compound; symmetry; system; functional; WF [eV]
(010)-oriented GaHf5 surface; No. 65; 19.6 Å thick; LDA; 4.40
(110)-oriented Hf4ScZn5 surface; No. 123; 6.9 Å thick; r2SCAN+SOC; 4.25